We ran ωB97X-D3(BJ) on gaseous BCl2(OSiMe3)⁺ (doublet, cation of: dichloro(trimethylsiloxy)borane) and found that its Hirshfeld spin population on the trimethylsiloxo ligand is 0.99.
We ran ωB97X-D3(BJ) on gaseous PCl2(OSiMe3)⁻ (doublet, anion of: dichloro(trimethylsiloxy)phosphine) and found that its Hirshfeld spin population on the trimethylsiloxo ligand is 0.13.
When gaseous GaH2(OSiMe3)⁻ (doublet, anion of: dihydrido(trimethylsiloxo)gallium) is calculated with ωB97X-D3(BJ), the Hirshfeld spin population on the trimethylsiloxo ligand is 0.09.